At the HSE06 level, P on the Te site (PTe) in Pt₂Te in P6₃/mmc, #194 (1 out of 8) shows a substitutional energy of 0.02 eV.
At the r²SCAN level, Cu on the Fe site (CuFe) (next to 4 Fe and 8 Ni) in Fe₃Ni₅ in Cmmm, #65 (1 out of 12) shows a substitutional energy of 0.29 eV.
At the PBEsol level, Se on the S site (SeS) (site 2 of 3) in Sr₂Hf₃S₈ in C2/m, #12 (1 out of 16) shows a substitutional energy of 0.45 eV.
According to PBEsol, Ni on the Co site (NiCo) (next to 6 Co, 2 Ge and 3 Si) in Co₇Ge₃Si in P3m1, #156 (1 out of 21) has a substitutional energy of -0.19 eV.